Calculated properties

O₄SiSn(100) (space group P4̄2₁m), slab thickness = 9.1 Å by GGA-PBEsol → ionization potential (IP) 7.15 eV
AlBN₂, O at the N position (next to 2 B) in a sheet, sublattice concentration 1/16 by HSE → ionization potential (IP) 2.28 eV
InAl2P3 (space group P3m1), (11-20) surface, 6.0 Å film by GGA-PBE → ionization potential (IP) 5.52 eV
cadmium telluride, (101̄0) surface slab, thickness of about 12 Å, with substitution of the outermost Te by Se by PBEsol+D3(BJ) → ionization potential (IP) 5.57 eV
magnesium telluride, (110) surface slab, thickness ≈ 12 Å by r²SCAN → ionization potential (IP) 4.93 eV
corundum-type indium sesquioxide(101̄1), slab thickness = 9.2 Å by GGA-PBE → ionization potential (IP) 6.62 eV [observed: In2O3 (Ia-3): ionisation energy = 8.15 eV]
Janus PtSSe (space group P3m1), sheet, 1 layer by PBE+D3(BJ) (remark: doubtful) → ionization potential (IP) 5.60 eV
AgAlSeTe(010) (space group Cc), slab thickness = 13.2 Å by HSE06@PBE → ionization potential (IP) 6.03 eV
Hg₃SeTe₄Zn₂(010) (space group Cm), slab thickness = 6.7 Å by GGA-PBE → ionization potential (IP) 5.13 eV
In3GaTe2Se2 (space group Cm), sheet, 1 layer by PBE+D3(BJ) (remark: doubtful) → ionization potential (IP) 5.61 eV
indium gallium selenide In₃Ga₅Se₈, 2D form by r2SCAN+D4 (remark: doubtful) → ionization potential (IP) 6.21 eV
PbZnS2 (space group Cm), (010) surface, 5.7 Å film by RPBE (remark: doubtful: the cells may differ in a second way, such as a distortion that only some of them made, so their differences needn't come from the stated change) → ionization potential (IP) 4.99 eV
CdPbSeTe (space group P3m1), (11-20) surface, 9.2 Å film by LAK → ionization potential (IP) 4.95 eV
boron nitride (space group P6̄m2), 2D form, number of layers: 1 by HSE → ionization potential (IP) 6.57 eV
bismuth(III) phosphate(001) (space group Cmcm), slab thickness = 14.4 Å by DFT-LDA → ionization potential (IP) 7.49 eV
AlAs₂Ga₂P(112̄0) (space group P3m1), slab thickness = 5.9 Å by GGA-PBEsol → ionization potential (IP) 5.26 eV
magnesium metasilicate ilmenite(101̄1), slab thickness = 15.6 Å by DFT-LDA → ionization potential (IP) 5.85 eV
hafnium tin sulfide HfSnS₄, 2D form by SCAN → ionization potential (IP) 6.86 eV
indium gallium nitride InGaN₂, (112̄0) surface slab, thickness ≈ 8 Å, indices referred to the ordered cell, Y substituted for the outermost In by GGA-PBEsol → ionization potential (IP) 3.48 eV
BrIIn₂ (space group Amm2), 2D form, 3-layer stack by DFT-LDA (remark: doubtful) → ionization potential (IP) 4.46 eV
HfSSe (space group P3m1), sheet, 1 layer by HSE06@PBE (remark: doubtful: the k-mesh, or the interpolation on it, may be too coarse) → ionization potential (IP) 6.17 eV
HSeY(112̄0) (space group P6̄m2), slab thickness = 9.5 Å by HSE06@PBE → ionization potential (IP) 5.25 eV
HfZrS4 (space group P2/m), sheet, 2 layers by GGA-PBEsol → ionization potential (IP) 6.34 eV
γ-indium monoselenide (space group R3m), 2D form, number of layers: 1 by HSE06@PBE → ionization potential (IP) 6.45 eV